First-principles data

GaN, (11$\bar{2}$0) plane strained biaxially by +3%, remaining dimensions unchanged
functional: BEEF-vdW
calculated band gap: 1.2 eV
lab value: unstrained GaN (wurtzite, P63mc): band gap 3.39 eV (298 K)

HgRb$_2$Te in Fm$\bar{3}$m, No. 225
functional: LDA
calculated band gap: 1.9 eV

AlIn$_3$O$_6$ in P$\bar{6}$m2, No. 187
functional: HSE06
calculated band gap: 2.8 eV

Cu$_6$InSn in Fm$\bar{3}$m, No. 225
functional: MS2
calculated band gap: 0.0 eV

MgSn5Te6 in C2/m
functional: M06-SX
calculated band gap: 0.5 eV

P2Te in P21/m
functional: HSE06+D3(BJ)
remark: doubtful
calculated band gap: 0.3 eV

HTeY in P$\bar{6}$m2, No. 187, -2.4% uniaxial deformation along [0001]
functional: PBEsol+SOC
calculated band gap: 1.1 eV

YInGa2N4 in I-4, -1.2% biaxial strain in the (001) plane
functional: HSE06
calculated band gap: 2.5 eV